Computed values

r2SCAN+rVV10 gives CsCuO (No. 63) a calculated VBM–CBM gap of 1.2 eV.

r2SCAN gives Sc5Pd2 (No. 66) an E_f of -0.5 eV atom⁻¹.

r2SCAN+SOC gives C10H22O4SeSn2 (No. 2) a SOC-induced valence-band spin splitting of 0.00 meV, a spin-splitting parameter α of the valence band of 0.00 eV Å, a conduction-band spin splitting of 0.00 meV and a spin-splitting coefficient α for conduction electrons of 0.00 eV Å.

r2SCAN predicts that the 121Sb Mössbauer spectrum of BiTiSbO6 (No. 163) has a Sb Mössbauer shift δ (w.r.t. InSb) of 8.06 mm/s, a quadrupole coupling eQV_zz at the Sb site of -1.21 mm/s, an EFG Vzz (Sb) of 2.77 ×10²¹ V/m² and an EFG asymmetry parameter η at the Sb site of 0.00.